First-principles data

Co1 Ni1 Sn2 [Pmm2, #25], +1.2% [100] uniaxial strain by rVV10 => DOS within ~0.2 eV of EF 0.616 states/eV per atom, mean Fermi speed 2.903 10⁵ m/s, spin polarization P close to the Fermi level -51.91 %, maximum local spin moment 0.440 μB
Pt2 Se6 V1, two-dimensional (2D) nanosheet by r2SCAN => DOS within ~0.2 eV of EF 0.325 states/eV per atom, spin polarization P close to the Fermi level 62.80 %, maximum local spin moment 1.367 μB